Task: estimate the HSE result for missing O atom with 2 H atoms added, near the boundary of amorphous Al2O3 on amorphous InGaZnO4 (2.0 Å into the a-Al2O3 from interface 1) (remark: one site in one model; a lower structure may be missing; the passivant doesn't stay bonded at the defect; includes a wider rearrangement of the stack; an unsure charge correction; its depth differs with its charge; not checked against measurements).
Answer: binding energy relative to 2 separated H interstitials 5.2 Å deep in amorphous Al2O3 (positive for binding), with the Fermi level at the a-InGaZnO4 VBM -0.01 eV, binding energy (positive if bound) relative to 2 separate atoms of interstitial H 5.2 Å into the amorphous Al2O3, Fermi level at mid-gap of amorphous InGaZnO4 -0.01 eV and energy gained by binding 2 separate interstitial H atoms from 5.2 Å into a-Al2O3 (positive if bound), EF at the bottom of the a-InGaZnO4 conduction band -0.01 eV